Within r²SCAN, Sc₁₆Mg₃₂Cu₁₆N in P4/mmm, No. 123 (non-spin-polarized) is found to have an E_f of -0.14 eV per atom.
Within r²SCAN, LuBiS₃ in R3c, No. 161 is found to have an E_f of -1.35 eV per atom.
Within r²SCAN, ordered Sr₀.₈Ca₀.₂O in C2/m, No. 12 is found to have an E_f of -3.02 eV per atom.
Within HSE, Zn(IO₃)₂ in P2₁, No. 4 is found to have an E_f of -0.51 eV per atom.
Zn₂Al₂S₅ in P2₁, No. 4 was studied in HSE, where its E_f equals -1.11 eV per atom.
V₆₄AgAl₃₁C₃₂ in P6̄m2, No. 187 was studied in r²SCAN, where its E_f equals -0.58 eV per atom.
PtS in R3̄m, No. 166 was studied in vdW-DF-cx, where its E_f equals -0.29 eV per atom. Experiment gives PtS (cooperite, P42/mmc) a formation enthalpy of -81.6 kJ/mol.
Ag8Zn3NiSc4F28 in P-1 was studied in r²SCAN, where its E_f equals -2.65 eV per atom.